Simulation summary

Q: What does optB88-vdW//rev-vdW-DF2 give for the reaction Mo((CH3)3CNH)((CH3)3CN)(NH3)* → Mo((CH3)3CN)2(NH3)* + H* on Mo/N-terminated β-Mo2N(001) (remark: this method puts whole depositions too far uphill; the program warned about an electronic state)?
A: The reaction energy (each species adsorbed separately) is -0.12 eV.

Q: What does RPBE give for Ag6 cluster adsorbed on clean TaC(100) (lowest form found, unreacted with the surface) (remark: the same calculation in r2SCAN+rVV10 missed its lab check)?
A: The binding energy per atom against isolated adatoms (positive if bound) is 0.43 eV, the energy to detach one atom as an isolated adatom is 0.57 eV, the energy per atom relative to the bulk metal is 0.42 eV, the binding energy per atom against free atoms (positive if bound) is 1.59 eV, the energy to split into adsorbed clusters of 4 and 2 atoms is 0.82 eV and the energy to split into adsorbed clusters of 3 and 3 atoms is 1.29 eV.

Task: estimate the ωB97M-V/SMD//B3LYP-D4 result for the aqueous cleavage of the Si-N bond of Si(CH3)(NH2)2-NHSiH3 (a cluster model of SiCN) by water (helped by H3PO4) (3 further explicit waters, etchant at 1 mol/L, associative path) (remark: this method missed its lab check).
Answer: Gibbs energy of the third intermediate relative to the separated reactants (adduct, 25 °C) -21.6 kJ/mol, Gibbs energy of the fourth transition state relative to the separated reactants (Si-N breaks, 25 °C) -8.0 kJ/mol and Gibbs energy of the product complex relative to the separated reactants (25 °C) -80.8 kJ/mol

Task: estimate the harmonic transition-state theory on optB88-vdW//rev-vdW-DF2 result for N–O bond scission of NO* to N* + O* over Ru(10-11) (remark: the same calculation in rev-vdW-DF2 missed its lab check on barriers).
Answer: log10 of the forward rate constant in s⁻¹ (200 °C) 12.0, log10 of the forward rate constant in s⁻¹ (300 °C) 12.2, log10 of the forward rate constant in s⁻¹ (400 °C) 12.3 and log10 of the backward rate constant in s⁻¹ (300 °C, per site at unit coverages) -7.3